## epsilon-NiIn [No. 191], relaxed using the r2SCAN functional
PBEsol + Boltzmann transport with a constant mean free path results
remark: not checked against measurements
transverse orbital magnetoresistance Δρ/ρ (averaged over three axes, with field times mean free path at 100 T nm): 0.88 %
transverse orbital magnetoresistance Δρ/ρ (averaged over three axes, with field times mean free path at 1000 T nm): 22 %
longitudinal orbital magnetoresistance Δρ/ρ (averaged over three axes, with field times mean free path at 100 T nm): 0.47 %
longitudinal orbital magnetoresistance Δρ/ρ (averaged over three axes, with field times mean free path at 1000 T nm): 11 %

## Mg solute at the Σ5 (210)[001] STGB in bcc Mo, substituted for Mo, areal solute concentration 1.13 atoms/nm²
r2SCAN + Landauer transport results
remark: this method missed its lab check on pure metals' clean boundaries; may not be converged
specific resistance added to the clean boundary's: 0.050 fΩ m²
specific resistance: 0.996 fΩ m²
mean electron reflection probability: 54.7 %
Landauer conductance per area: 0.5492 ×10¹⁵ S/m²

## interstitial Mo atom inside a free-standing 2H-MoS2 monolayer at +4% biaxial strain
HSE06 results
remark: not checked against measurements
formation energy when neutral (from bcc Mo): 2.79 eV
formation energy when neutral (Mo-rich): 2.79 eV
formation energy when neutral (S-rich): 5.56 eV

## non-crystalline SiO2 with 4.1 surface OH groups per square nanometer, reaction O-H* + MoOCl4 → O-MoOCl3* + HCl at a full inhibitor layer of ethanol (bound by EtOH + OH* → C2H5O* + H2O; 3.4 per nm²), at a gas pressure of 10 Pa, in a 1.45 nm² simulation cell
transition-state theory on r2SCAN+rVV10 results
remark: not checked against measurements; one patch of a glass that a learned potential made; the slab has a lower form; with estimated vibrations
log10 of the net rate per site in s⁻¹, ignoring competing reactions (250 °C): -12.3
log10 of the net rate per site in s⁻¹, ignoring competing reactions (400 °C): -9.8
log10 of the net rate per site in s⁻¹, ignoring competing reactions (550 °C): -8.2